DFT results

[DFT (LDA)] Co2PI in R-3m: density of electronic states g(E) within roughly 0.2 eV on either side of the Fermi level = 0.722 states/eV per atom, average electron speed at the Fermi level = 2.606 10⁵ m/s
[DFT (LDA)] NbHf3O8 in Amm2, #38 (remark: doubtful: a missing or small moment may come from starting with too little spin, or none): density of electronic states g(E) within roughly 0.4 eV on either side of the Fermi level = 0.339 states/eV per atom
[PBE+D3(BJ)] Fe2SeTe in P4/nmm, #129, +2% uniaxial strain along [110]: cell parameter a = 3.582 angstrom, c-axis length = 11.85 angstrom, density = 6.951 g/cm^3, mean NN distance = 2.432 angstrom, shortest Fe–neighbor distance in the first coordination shell = 2.389 angstrom, distance from Fe to its farthest first-shell neighbor = 2.561 angstrom
[DFT (PBEsol)] TaNbS2Se2, sheet, -1% uniaxial strain along a shortest lattice vector: resulting in-plane strain in the transverse direction = 0.178 %